[RPBE] Pt, migration of the In_Pt–V_Pt pair, path: the lowest for long-range travel (remark: the same calculation in PBEsol missed its lab check): migration volume (positive if pressure raises the barrier) = 2.8 Å³, slope of the migration barrier with tensile biaxial strain in the (111) plane (minimum over orientations) = -59 meV/%, slope of the migration barrier with tensile biaxial strain in the (111) plane (maximum over orientations) = -1 meV/%, slope of the migration barrier with tensile strain under uniaxial stress along [100] (minimum over orientations) = -87 meV/%, slope of the migration barrier with tensile strain under uniaxial stress along [100] (maximum over orientations) = 45 meV/%